At the r²SCAN-D4//ωB97X-D3(BJ) level, the gas-phase dissociation SnH3(NEt2) → SnH2(NEt2) + H (remark: not checked against measurements) shows a bond dissociation energy at 0 K of 2.81 eV.

According to r²SCAN-D4//ωB97X-D3(BJ), the gas-phase dissociation InPhCl2 → InCl2 + Ph (remark: not checked against measurements) has a bond dissociation energy at 0 K of 2.80 eV.